DFT results

Within PBEsol, hexagonal close-packed zinc metal is found to have a mean density of states in a window of roughly ±0.4 eV centred on E$_{F}$ of 0.182 states/eV per atom.